DFT results

amorphous InGaZnO4 quenched at 270 K/ps, O atom (bonded to 1 In, 1 Ga and 2 Zn at 1.85 to 2.41 Å), sample 8, generated by quenching, no defect introduced by HSE06 on r2SCAN geometries (remark: such values missed their lab check; a learned potential made the glass) => quadrupole coupling C_Q of ¹⁷O -2.59 MHz